gas-phase reaction Mo(PF3)5 → Mo(PF3)4 + PF3
functional: a collision-limit estimate on ωB97M(2)//PBE0-D3(BJ)
remark: not checked against measurements
upper limit of log10 k∞ (k∞ in s⁻¹) at 200 °C: -0.3
upper limit of log10 k∞ (k∞ in s⁻¹) at 300 °C: 2.9
upper limit of log10 k∞ (k∞ in s⁻¹) at 400 °C: 5.2

gas-phase reaction SiF3(iPr-amd) → SiF3 + iPr-amd, iPr-amd: N,N'-diisopropylacetamidinato
functional: a collision-limit estimate on r²SCAN-D4//PBE0-D3(BJ)
remark: not checked against measurements
upper limit of log10 k∞ (k∞ in s⁻¹) at 200 °C: -27.3
upper limit of log10 k∞ (k∞ in s⁻¹) at 300 °C: -19.0
upper limit of log10 k∞ (k∞ in s⁻¹) at 400 °C: -13.1